According to r2SCAN on r2SCAN+rVV10 geometries, an O atom (in Cl3MoO; bonded to Mo) of reacted MoOCl4 (split into Cl3MoO (on Mo and O) and Cl (on Mo)) on Mo(110) with one threefold-site O atom per two top-layer Mo atoms (2×1 periodicity) (adsorbed at an areal density of 0.89/nm²) (remark: other products may be lower) has a Bader charge of O (ground state) of -0.71 e, a Bader charge of O (with the core hole, counting its charge) of -0.53 e and an adsorbate's gain of Bader electrons with the core hole (which overstates the charge transfer) of 0.91. At the r2SCAN level, the Hf–H complex (Hf_Si–H_i) in α-quartz silicon(IV) oxide (No. 154) (charge +1, atom: O with 1 H at 1.00 Å, 1 Si at 1.71 Å and 1 Hf at 2.09 Å, 1.0 Å from the defect) shows a Bader charge of O (ground state) of -1.46 e and a change in the Bader charge of O (from the perfect crystal) of 0.16 e. According to r2SCAN, F replacing O (F_O) in monoclinic hafnium zirconate (HfZrO4) (No. 7) (polar orthorhombic phase, Hf and Zr in alternate (001) planes, charge -1, on the O site with 2 Zr at 2.03 to 2.16 Å and 1 Hf at 2.13 Å, atom: O with 2 Zr at 2.08 to 2.21 Å, 2 Hf at 2.10 to 2.61 Å, 1 F at 2.44 Å and 2 O at 2.49 to 2.57 Å, 2.4 Å from the defect) has a Bader charge of O (ground state) of -1.36 e and a change in the Bader charge of O (from the perfect crystal) of -0.04 e. According to r2SCAN, the Si–vacancy complex (Si_La–V_La) in hexagonal lanthanum sesquioxide (No. 164) (charge -2, atom: O with 3 La at 2.28 to 2.31 Å, 2.5 Å from the defect) has a Bader charge of O (ground state) of -1.33 e and a change in the Bader charge of O (from the perfect crystal) of 0.03 e. At the r2SCAN level, Co replacing Al (Co_Al) in sapphire (aluminum(III) oxide) (charge 0, atom: O with 3 Al at 1.85 to 1.96 Å and 1 Co at 1.92 Å, 1.9 Å from the defect) shows a Bader charge of O (ground state) of -1.49 e and a change in the Bader charge of O (from the perfect crystal) of 0.18 e. According to r2SCAN, the Sn–vacancy complex (Sn_Ga–V_Ga) in monoclinic indium gallium zinc oxide (InGaZnO4) (No. 10) (row-ordered Ga/Zn, charge state -2) has a Bader charge of O (one atom 1.4 Å from the defect's centre) of -1.25 e, a Bader charge of O (one atom 1.8 Å from the defect's centre) of -1.28 e, a Bader charge of O (mean over 4 atoms 2.9 Å from the defect's centre) of -1.29 e, a Bader charge of Zn (mean over 4 atoms 2.9 Å from the defect's centre) of 1.33 e, a Bader charge of O (one atom 3.4 Å from the defect's centre, the lower in value of 2 sorts there) of -1.30 e and a Bader charge of O (one atom 3.4 Å from the defect's centre, the higher in value of 2 sorts there) of -1.23 e. At the r2SCAN on r2SCAN+rVV10 geometries level, an O atom (bonded to C, and to Hf of the surface; accepting an H bond from O) of intact adsorbed acetylacetone (enol) on bare monoclinic HfO2(-111) (coverage 0.76 per nm²) (remark: at best metastable, as a reacted form is lower) shows a Bader charge of O (ground state) of -1.26 e, a Bader charge of O (with the core hole, counting its charge) of -0.74 e and an adsorbate's gain of Bader electrons with the core hole (which overstates the charge transfer) of 0.25. At the r2SCAN on r2SCAN+rVV10 geometries level, an O atom (in OH; bonded to H, and to Ta of the surface) of reacted H2O (split into OH (on Ta) and H (on N)) on bare cubic TaN(100), distorted (coverage 0.65 per nm²) (remark: the thin slab distorts; the surface is metastable, as it has a lower form; other products may be lower) shows a Bader charge of O (ground state) of -1.20 e, a Bader charge of O (with the core hole, counting its charge) of -0.79 e and an adsorbate's gain of Bader electrons with the core hole (which overstates the charge transfer) of 0.44. According to r2SCAN, one additional O atom incorporated in an amorphous W36Si14N50 matrix (in one cell, at the most stable site, with nearby atoms Si 1.66, W 2.16, W 2.60, W 2.61 Å away) (remark: a learned potential made the glass) has a Bader charge of O of -1.45 e, a rough partial volume of O of 3.7 Å³ and a largest displacement of a host atom (one of W) of 0.17 Å. According to r2SCAN on r2SCAN+rVV10 geometries, an O atom (in OH; bonded to H, and to Si of the surface; donating an H bond to N) of reacted atomic O (turned into OH (with H from the slab, on Si)) on β-Si3N4(0001) with 6.0 Si-H and 6.0 NH per nm² (adsorbed at an areal density of 0.67/nm²) (remark: other products may be lower) has a Bader charge of O (ground state) of -1.48 e, a Bader charge of O (with the core hole, counting its charge) of -0.88 e and an adsorbate's gain of Bader electrons with the core hole (which overstates the charge transfer) of 0.24. According to r2SCAN, Al replacing Ge (Al_Ge) in quartz-type germanium(IV) oxide (charge -1, atom: O with 1 Ge at 1.71 Å and 1 Al at 1.75 Å, 1.8 Å from the defect) has a Bader charge of O (ground state) of -1.40 e and a change in the Bader charge of O (from the perfect crystal) of -0.14 e. At the r2SCAN level, an O atom (bonded to 1 Al at 1.86 Å and 2 Hf at 2.07 to 2.09 Å; bonded to the added Al; 1.9 Å into the amorphous HfO2 from the electrode's outer plane) at Al on Ti's site (in the electrode's outer plane against the amorphous HfO2) in a stack of a-HfO2/a-SiO2 MIM structure (TiN(001) electrodes, added O dose of 1.7 × 10¹⁴ atoms/cm²) (remark: one small model of the interface) shows a Bader charge of O (ground state) of -1.46 e and a gain of electrons on the atom with a core hole (in the bands within about 1 eV of the Fermi level) of 0.00. According to r2SCAN, Ag replacing In (Ag_In) in bixbyite diindium trioxide (charge 0, on the In site with 6 O at 2.13 to 2.23 Å, atom: O with 1 Ag at 2.00 Å and 3 In at 2.22 to 2.25 Å, 2.0 Å from the defect) has a Bader charge of O (ground state) of -1.10 e and a change in the Bader charge of O (from the perfect crystal) of 0.19 e. At the r2SCAN level, Pd replacing Zr (Pd_Zr) in monoclinic zirconium(IV) oxide (charge -2, atom: O with 1 Pd at 1.97 Å and 2 Zr at 2.00 to 2.15 Å, 2.0 Å from the defect) shows a Bader charge of O (ground state) of -1.16 e and a change in the Bader charge of O (from the perfect crystal) of 0.14 e. At the r2SCAN on r2SCAN+rVV10 geometries level, an O atom (bonded to H and C, and to Ir of the surface) of intact adsorbed hexafluoroacetylacetone (enol) on Ir(111)-(2×2) with 0.25 ML of O in fcc sites (adsorbed at an areal density of 0.98/nm²) (remark: a bond of the surface opens) shows a Bader charge of O (ground state) of -1.09 e, a Bader charge of O (with the core hole, counting its charge) of -0.76 e and an adsorbate's gain of Bader electrons with the core hole (which overstates the charge transfer) of 0.58. At the r2SCAN on r2SCAN+rVV10 geometries level, an O atom (in CO; bonded to C) of reacted CO (inserted into a surface Ge-Si bond) on dimerized (100) surface of Si0.5Ge0.5 with (2×1) periodicity and one hydrogen atom adsorbed on each dimer atom (adsorbed at an areal density of 0.82/nm²) (remark: one random arrangement of the alloy; other products may be lower) shows a Bader charge of O (ground state) of -1.11 e. According to r2SCAN, Sb replacing Hf (Sb_Hf) in hafnon (hafnium(IV) silicate) (defect charge of +1) has a Bader charge of O (mean over 4 atoms 2.0 Å from the defect's centre) of -1.44 e, a Bader charge of O (mean over 4 atoms 2.2 Å from the defect's centre) of -1.46 e, a Bader charge of Si (mean over 2 atoms 3.0 Å from the defect's centre) of 3.18 e, a Bader charge of Si (mean over 4 atoms 3.6 Å from the defect's centre) of 3.19 e and a Bader charge of Hf (one atom 3.6 Å from the defect's centre) of 2.74 e. At the r2SCAN level, an O atom (bonded to 2 Hf at 2.23 to 2.28 Å and 3 Mo at 2.27 to 2.47 Å; 1.6 Å into the monoclinic HfO2(010) from the electrode's outer plane) in a stack of m-HfO2(010) between two Mo(110) contacts (5.6 extra O/nm²) (remark: one small model of the interface) shows a Bader charge of O (ground state) of -1.33 e and a gain of electrons on the atom with a core hole (in the bands within about 1 eV of the Fermi level) of -0.01. At the r2SCAN level, an O atom (bonded to 1 Al at 1.72 Å and 1 Ru at 1.95 Å with an angle of 116°; 1.9 Å into the amorphous Al2O3 from the electrode's outer plane) in a stack of Ru(0001)/a-Al2O3/Ru(0001) (remark: one small model of the interface; the stack has a lower, rebuilt form) shows a Bader charge of O (ground state) of -1.34 e and a gain of electrons on the atom with a core hole (in the bands within about 1 eV of the Fermi level) of -0.03. According to r2SCAN on r2SCAN+rVV10 geometries, a surface O atom (bonded to H and Si, and to Zr of the adsorbate; donating an H bond to N; level with the adsorbate-free surface's top heavy atom) beside intact adsorbed Zr(NMe2)4 on OH/H-terminated Si(100)-(2×1) (one of each per dimer, all OH on the same side of the dimer row) (adsorbed at an areal density of 0.85/nm²) (remark: at best metastable, as a reacted form is lower) has a Bader charge of O (ground state) of -1.53 e and a Bader charge of O (with the core hole, counting its charge) of -0.94 e. At the r2SCAN on r2SCAN+rVV10 geometries level, an O atom (bonded to O, and to 2 Cu of the surface; one of 2 alike) of intact adsorbed O2 on bare Cu(111) (coverage 1.14 per nm²) shows a Bader charge of O (ground state) of -0.55 e, a Bader charge of O (with the core hole, counting its charge) of -0.42 e and an adsorbate's gain of Bader electrons with the core hole (which overstates the charge transfer) of 0.78. At the r2SCAN level, O bound to a monovacancy in cubic elemental tantalum (Ta) (No. 229) (O adjacent to 5 Ta) shows a Bader charge of O of -1.35 e and a Bader volume of O of 10.0 Å³.